PBE+D3(BJ) gives Mg$_2$Cd$_4$ZnHgTe$_8$ (space group Imm2, #44) (remark: doubtful: it includes the strain energy of another functional's geometry) an enthalpy of mixing ΔH$_{mix}$ from the Amm2 end members MgCd$_2$ZnTe$_4$ and MgCd$_2$HgTe$_4$ of 0.275 meV atom⁻¹.